DFT results

At the HSE06 level, a Si dangling bond (backed by two Si and one O) with added S near the interface of HfO2 on Si(001) (0.5 Å into the Si from interface 1, the upper (001) face of Si against HfO2) (remark: one site in one model; the passivant also bonds to other atoms; this method missed its lab check) shows an isotropic 33S hyperfine parameter at the most spin-polarized atom in charge state 0 of 21.9 MHz.